First-principles data

Task: estimate the GGA-PBE result for MnWO4 (P63mc).
Answer: ρ 3.03 g cm⁻³, energy relative to the most stable decomposition products -33 meV per atom and crystal binding energy relative to isolated atoms 6.10 eV per atom
Experimentally, MnWO4 (huebnerite, P2/c) has a density of 7 g/cm³.

Q: What does r²SCAN give for Cs2CN2 (P-3m1) (no spin)?
A: The ρ is 3.30 g cm⁻³ and the crystal binding energy relative to isolated atoms is 4.16 eV per atom.

Task: estimate the r²SCAN result for Mg3Pd4Pt2Cu3 (P-4m2).
Answer: ρ 10.50 g cm⁻³, energy relative to the most stable decomposition products 4 meV per atom, crystal binding energy relative to isolated atoms 4.22 eV per atom and electronic density of states at the Fermi level N(E_F) 0.21 per eV per atom

Task: estimate the r²SCAN result for La2Mn2O5N (C2).
Answer: ρ 6.90 g cm⁻³, energy relative to the most stable decomposition products 49 meV per atom, crystal binding energy relative to isolated atoms 5.98 eV per atom and electronic density of states at the Fermi level N(E_F) 0.08 per eV per atom

Task: estimate the r2SCAN+U result for RbTiCl4 (Cmcm).
Answer: ρ 2.64 g cm⁻³ and energy relative to the most stable decomposition products 50 meV per atom

Q: What does r²SCAN give for RbTl2TaS4 (Ama2)?
A: The ρ is 5.51 g cm⁻³, the energy relative to the most stable decomposition products is 11 meV per atom and the crystal binding energy relative to isolated atoms is 4.12 eV per atom.

Task: estimate the r²SCAN result for LuPdGe (Imm2).
Answer: ρ 10.60 g cm⁻³, energy relative to the most stable decomposition products -51 meV per atom, crystal binding energy relative to isolated atoms 5.10 eV per atom and electronic density of states at the Fermi level N(E_F) 0.33 per eV per atom

Task: estimate the r²SCAN result for Li2SrMg(PO4)2 (P-3).
Answer: ρ 3.52 g cm⁻³, energy relative to the most stable decomposition products -1 meV per atom and crystal binding energy relative to isolated atoms 5.44 eV per atom